Simulation summary

r2SCAN+rVV10 predicts that one hafnium atom on an unsupported, defect-free monolayer of 1T-TiS2 (at its final position after adsorption) (remark: the spin state depends on the k-mesh) has a Hirshfeld magnetic moment of Hf of 0.48 μB and a total magnetisation of 2.62 μB.

r2SCAN+rVV10 predicts that one Hf atom on free-standing graphene with a single C vacancy whose 3 rim atoms are replaced by N (where it lands) (remark: the spin state depends on the k-mesh) has a Hirshfeld magnetic moment of Hf of 1.22 μB and a total magnetisation of 2.96 μB.

r2SCAN+rVV10 predicts that one Hf atom on free-standing monolayer InSe with one Se vacancy in the upper face (at the transition state for passing through) (remark: the spin state depends on the k-mesh; the highest hop lies on one face, not in the crossing) has a Hirshfeld magnetic moment of Hf of 0.20 μB and a total magnetisation of 0 μB.